First-principles data

Nb2CoPtGe2 (Pmc21) was studied in SevenNet-l3i5 (machine-learned potential), where its heat of formation equals -0.52 eV per atom.

Within r2SCAN, a two-dimensional crystal of ordered Zr0.25Ti0.75Se2 is found to have an electron affinity (EA) of 5.46 eV.

Within r2SCAN, a (10-10)-oriented film of ZrNiAuAl (≈11 Å thick, Au → Pd substitution at the outermost Au sites) is found to have a density of states within about 0.2 eV of the Fermi energy of 0.655 states/eV per atom.

Within PBEsol, rhombohedral Ru8PbB9 (R3m) (two solute atoms near each other) (remark: doubtful: the cell, or its vacuum, may be too small for this result) is found to have a pair interaction energy E_int (negative values indicate attraction) of -3.538 eV.

Within PBEsol, a (0001) film of Ta5Mo2 (about 13 Å thick ({111} on the underlying cubic axes)) is found to have a workfunction of 3.77 eV.

An Al-on-vanadium substitution (site 1 of 3) in triclinic TiV3O8 (P1) (1 in every 9 substituted) was studied in HSE06 (remark: doubtful: the cell isn't fully relaxed), where its ΔE_sub equals -0.46 eV.

tetragonal Zr5MoRh4(110) surface (P4/mmm) (film 9.3 angstroms in thickness) was studied in r2SCAN+SOC (remark: doubtful), where its density of states within about 0.2 eV of the Fermi energy equals 0.714 states/eV per atom.

Within MGGAC, monoclinic CaHfSiO5 (C2/c) is found to have a calculated largest energy gap near the Fermi level of 5.874 eV and a calculated occupied-unoccupied gap of 5.874 eV.